Simulation summary

tetragonal TaTiN2 (space group I4_1/amd), Ga-on-Ti substitution (Ga_Ti), chemically ordered alloy; PBEsol on r2SCAN geometries (remark: not checked against measurements); solution energy (against bulk Ga and bulk Ti) 4.22 eV
cubic NbC (space group Fm-3m), O trapped at a vacancy of C, oxygen absorbed from gaseous O2 at a site bordered by 6 Nb, counting the cost of creating the vacancy by moving one C to its elemental phase; r2SCAN+rVV10 on rescaled r2SCAN geometries (remark: not checked against measurements; the defect's cell may have distorted, which slightly raises its energy); solution energy (without zero-point energy) -3.11 eV; solution energy (with zero-point energy from r2SCAN) -3.10 eV
interstitial metal atom, Ag, in a-SiN:H with hydrogen concentration of 20 at.%, net charge -1, Fermi energy at midgap, cell average over ground-state sites; DD-PBE0 on r2SCAN geometries (remark: not checked against measurements; the glass is a bond-switching model); solution energy (against a free Ag atom) -0.16 eV
cubic AlOs (space group Pm-3m), vanadium-on-Al substitution; DFT (r2SCAN) (remark: not checked against measurements); solution energy (against bulk V and bulk Al) -0.54 eV
hexagonal MoC (space group P-6m2), Li-on-Mo substitution (Li_Mo); optB86b-vdW on r2SCAN geometries (remark: not checked against measurements); solution energy (against bulk Li and bulk Mo) 3.78 eV
RhAl (space group Pm-3m), Au on Al's site; PBEsol on r2SCAN geometries (remark: not checked against measurements); solution energy (against bulk Au and bulk Al) 2.35 eV
amorphous Zn2SiO4 with one added Mg atom, net charge 0, mean of per-cell minimum-energy sites; HSE06 on r2SCAN geometries (remark: not checked against measurements; a learned potential made the glass; charge or spin leaves the guest in some cells); solution energy (against a free Mg atom) -3.42 eV
cubic NiSi2 (space group Fm-3m), Ta-on-Ni substitution (Ta_Ni); RPBE on r2SCAN geometries (remark: not checked against measurements); solution energy (against bulk Ta and bulk Ni) 2.67 eV
amorphous Ru37Ta37N26 with one added Nb atom, inserted into the largest voids, then relaxed, average over sites; DFT (r2SCAN) (remark: not checked against measurements; a learned potential made the glass); solution energy (against bulk Nb) 0.12 eV
amorphous Y2O3 with one added Ir atom, net charge +2, Fermi energy at midgap, cell average over ground-state sites; r2SCAN+rVV10 on r2SCAN geometries (remark: not checked against measurements; a learned potential made the glass; the glass settled further in some cells); solution energy (against bulk Ir) 1.86 eV; solution energy (against a free Ir atom) -5.71 eV
tetragonal MoSi2 (space group I4/mmm), Cd in an interstitial position (Cd_i); RPBE on r2SCAN geometries (remark: not checked against measurements; may not be converged with the cell's size; a lower, disordered structure isn't counted; it pushes an atom of Si off its site); solution energy (against bulk Cd) 7.14 eV
hexagonal Ru (space group P6_3/mmc), substitutional Sc dopant (Sc_Ru); optB86b-vdW on r2SCAN geometries (remark: not checked against measurements); solution energy (against bulk Sc) -0.38 eV
tetragonal Ti2N (space group P4_2/mnm), Sb-on-N substitution (Sb_N), element-rich limits at μ_i = μ_i(pure element) or where a vacancy formation energy reaches zero, other compounds neglected; DFT (r2SCAN) (remark: not checked against measurements); solution energy (Ti-rich, Sb from bulk Sb) 4.64 eV; solution energy (N-rich, Sb from bulk Sb) 9.04 eV
cubic Ni3Si (space group Pm-3m), Rh in an interstitial position (Rh_i); RPBE on r2SCAN geometries (remark: not checked against measurements; it pushes an atom of Ni off its site); solution energy (against bulk Rh) 3.19 eV
hexagonal NbN (space group P-6m2), In-on-N substitution (In_N), element-rich limits at μ_i = μ_i(pure element) or where a vacancy formation energy reaches zero, other compounds neglected; PBEsol on r2SCAN geometries (remark: not checked against measurements); solution energy (Nb-rich, In from bulk In) 9.62 eV; solution energy (N-rich, In from bulk In) 12.28 eV
hexagonal NbSi2 (space group P6_222), Re-on-Si substitution (Re_Si), element-rich limits at μ_i = μ_i(pure element) or where a vacancy formation energy reaches zero, other compounds neglected; RPBE on r2SCAN geometries (remark: not checked against measurements); solution energy (Nb-rich, Re from bulk Re) 1.62 eV; solution energy (Si-rich, Re from bulk Re) 2.41 eV
tetragonal Al3Ru2 (space group I4/mmm), Zr-on-Ru substitution (Zr_Ru), element-rich limits at μ_i = μ_i(pure element) or where a vacancy formation energy reaches zero, other compounds neglected; PBEsol on r2SCAN geometries (remark: not checked against measurements); solution energy (Ru-rich, Zr from bulk Zr) 1.39 eV; solution energy (Al-rich, Zr from bulk Zr) -0.28 eV
orthorhombic RhSi (space group Pnma), Cd-on-Rh substitution (Cd_Rh), element-rich limits at μ_i = μ_i(pure element) or where a vacancy formation energy reaches zero, other compounds neglected; RPBE on r2SCAN geometries (remark: not checked against measurements); solution energy (Rh-rich, Cd from bulk Cd) 2.80 eV; solution energy (Si-rich, Cd from bulk Cd) 1.22 eV
orthorhombic Ni2Si (space group Pnma), S in an interstitial position (S_i), energetically most favorable site, S supplied by H2S precursor, H2 given off; RPBE on rescaled r2SCAN geometries (remark: not checked against measurements; the small cell strains the interstitial, raising its energy); solution energy (without zero-point energy) 4.39 eV; solution energy (with zero-point energy from r2SCAN) 4.32 eV
Mo3Al (space group Pm-3n), Cu on Al's site; optB86b-vdW on r2SCAN geometries (remark: not checked against measurements); solution energy (against bulk Cu and bulk Al) 1.33 eV
amorphous Ru50Ti50 with one added Mo atom, inserted into the largest voids, then relaxed, average over sites; RPBE on r2SCAN geometries (remark: not checked against measurements; a learned potential made the glass); solution energy (against bulk Mo) 0.82 eV
a-SiOₓ with x = 1.5 and one extra Ti atom, net charge +1, Fermi energy at midgap, cell average over ground-state sites; r2SCAN+rVV10 on r2SCAN geometries (remark: not checked against measurements; the glass is a bond-switching model; charge or spin leaves the guest in some cells; the glass settled further in some cells); solution energy (against bulk Ti) 1.58 eV; solution energy (against a free Ti atom) -3.29 eV
cubic TiRu (space group Pm-3m), N trapped at a vacancy of Ru, N coordinated by 1 Ru and 4 Ti, vacancy formation energy included, N referenced to N2 gas and removed Ru to elemental Ru; DFT (r2SCAN) (remark: not checked against measurements); solution energy (without zero-point energy) 0.94 eV; solution energy (with zero-point energy) 0.97 eV
interstitial Ir in PSG, P/Si = 0.125, net charge +1, Fermi energy at midgap, cell average over ground-state sites; PBEsol on r2SCAN geometries (remark: not checked against measurements; the glass is a bond-switching model); solution energy (against bulk Ir) 5.37 eV; solution energy (against a free Ir atom) -3.00 eV
amorphous TiO2 network, one N2 molecule, most favorable site in one cell, center to nearest glass atom 1.77 Å before insertion, shortest contact after insertion 2.40 Å for N–O; rev-vdW-DF2 on r2SCAN+rVV10 geometries (remark: not checked against measurements; a learned potential made the glass; bonds of the glass change); solution energy (from the free gas, negative if bound) 0.97 eV
an extra Nb atom in amorphous W36Si14N50, relaxed from the largest voids, mean over sites; RPBE on r2SCAN geometries (remark: not checked against measurements; a learned potential made the glass); solution energy (against bulk Nb) -0.63 eV
hexagonal Ti5Si3 (space group P6_3/mcm), La-on-Ti substitution (La_Ti), lowest of the nonequivalent sites, elemental-reference or zero-vacancy-energy bounds for the rich limits, equilibrium with other compounds disregarded; PBEsol on r2SCAN geometries (remark: not checked against measurements); solution energy (Ti-rich, La from bulk La) 2.30 eV; solution energy (Si-rich, La from bulk La) 0.96 eV
trigonal W2C (space group P-31m), La-on-W substitution (La_W), element-rich limits at μ_i = μ_i(pure element) or where a vacancy formation energy reaches zero, other compounds neglected; optB86b-vdW on r2SCAN geometries (remark: not checked against measurements); solution energy (W-rich, La from bulk La) 2.96 eV; solution energy (C-rich, La from bulk La) 2.88 eV
an extra Sn atom in amorphous Si4O5N2, charge +2, Fermi level at mid-gap, mean over cells' lowest sites; r2SCAN+rVV10 on r2SCAN geometries (remark: not checked against measurements; a learned potential made the glass); solution energy (against bulk Sn) 1.97 eV; solution energy (against a free Sn atom) -1.42 eV
cubic ZrN (space group Fm-3m), La-on-Zr substitution (La_Zr), element-rich limits at μ_i = μ_i(pure element) or where a vacancy formation energy reaches zero, other compounds neglected; RPBE on r2SCAN geometries (remark: not checked against measurements); solution energy (Zr-rich, La from bulk La) 1.46 eV; solution energy (N-rich, La from bulk La) -0.51 eV
Ni2Al3 (space group P-3m1), interstitial Br, most stable site, Br taken from HBr with release of H2; RPBE on rescaled r2SCAN geometries (remark: not checked against measurements; the lowest interstitial has a host atom off its site, which may take a high barrier to reach); solution energy (without zero-point energy) 3.74 eV; solution energy (with zero-point energy from r2SCAN) 3.75 eV
amorphous Ru72B28 with one added Ge atom, inserted into the largest voids, then relaxed, average over sites; RPBE on r2SCAN geometries (remark: not checked against measurements; a learned potential made the glass); solution energy (against bulk Ge) 0.32 eV